Calculated properties

trigonal Cs1 F6 Fe1 Ga1 (P312, trigonal) by HSE06 → calculated E_LUMO − E_HOMO 3.624 eV, largest atomic spin magnetic moment 3.737 μB
triclinic Ge1 Si5 Ta1 Ti2 (P1, triclinic) by HSE06 → calculated bandgap energy 0.0 eV
Ge5Si11 (Cm), neutral Si vacancy (site 8 of 11), 32-atom cell by HSE06 → calculated E_LUMO − E_HOMO 0.000 eV
MgScHf, (100) film, about 8 Å thick by HSE06 → calculated bandgap energy 0.0 eV
(010) orthorhombic B4 Ta1 W2 surface (Immm, orthorhombic), 8.0 Å thick film by r2SCAN → surface energy per unit area 3.5 J/m²
monoclinic Al2 Ni1 Pd1 (P2_1, monoclinic) by PBEsol → average DOS within approximately ±0.4 eV of the Fermi level 0.339 states/eV per atom, enthalpy of mixing ΔH_mix from the P213 end members PdAl and NiAl 28.37 meV atom⁻¹
rhombohedral Ga2 Ru2 V3 (R-3m, rhombohedral) by TM → average DOS within approximately ±0.2 eV of the Fermi level 0.410 states/eV per atom
monoclinic ordered Si0.75Ge0.25S (Cm, monoclinic) by SevenNet-l3i5 (machine-learned potential) (remark: doubtful: it includes the strain energy of another functional's geometry) → enthalpy of mixing ΔH_mix from the Cmc21 end members SiS and GeS 3.802 meV atom⁻¹
WCo2Pt (I-4m2), (100) surface, 9.1 Å film by HSE06 → average DOS within approximately ±0.2 eV of the Fermi level 0.345 states/eV per atom, spin polarisation in the vicinity of the Fermi level 19.06 %, largest atomic spin magnetic moment 2.140 μB
tetragonal ordered ZnSn0.5Si0.5N2 (I-4, tetragonal), Bi_{Sn}, 1-in-5 replacement by mBJ → total spin moment m_s of the cell 1 μB, largest atomic spin magnetic moment 0.192 μB
(010) orthorhombic N3 W1 Y1 surface (Pmc2_1, orthorhombic), 11.8 Å thick film by PBEsol → EA 3.8 eV
monoclinic Co1 Mn1 O4 (C2/m, monoclinic), sheet, number of layers: 2 by r2SCAN → E_vac − E_VBM 8.2 eV
Pb8 Te1, (001) film, thickness of about 10 Å, with substitution of the outermost Pb by Sn by HSE06 → calculated bandgap energy 0.0 eV
orthorhombic In1 N6 Sc5 (Pmmm, orthorhombic), N_{i}^{×}, 48-atom supercell by HISS → calculated maximum gap around the Fermi energy 1.799 eV, calculated E_LUMO − E_HOMO 1.799 eV, total spin moment m_s of the cell 1 μB, largest atomic spin magnetic moment 0.217 μB
CoCuAl3 (R3m) by EAM (force field) → min. optical phonon freq. at Γ (imag. as negative) 76.49 cm-1
Pd3B (Pnma), Ag substituting for Pd (14-fold site), 8.33% Ag by AM05 → average DOS within approximately ±0.4 eV of the Fermi level 0.392 states/eV per atom